Simulation summary

| formula | space group | system | functional | remark | result |
|---|---|---|---|---|---|
| wurtzite gallium nitride | P63mc, #186 | Fe substituting for Ga next to Mg substituting for Ga, charge 0, Cs symmetry, local vibrational mode: the 3rd highest of 3, in a phonon gap | RPBE at r2SCAN's lattice | its lab check passed, but had no case like this | harmonic wavenumber 356 cm⁻¹ |
| a free-standing (101) film of 5 cation layers cut from tetragonal (P42/nmc) HfO2 | - | indexed on a 3.6 × 3.6 × 5.2 Å cell, with 2 × (O replaced by NH) on each face per 45 Å² cell | r2SCAN+rVV10 | not checked against measurements; the bare film is only metastable; it may have no barrier to the lower form; sensitive to the arrangement of H; only metastable | IP − IP_bare (each from the bulk valence band edge and averaged over both faces) -0.98 eV |